Calculated properties

| Compound | Symmetry | Theory | D_calc [g/cm3] | Energy above the lowest-energy combination of other phases [meV/atom] | Cohesive energy per atom [eV/atom] | Total DOS at the Fermi energy [per eV per atom] |
|---|---|---|---|---|---|---|
| monoclinic Ag3O4 | P2_1/c | r2SCAN meta-GGA | 7.04 | 45 | 2.95 | 0.38 |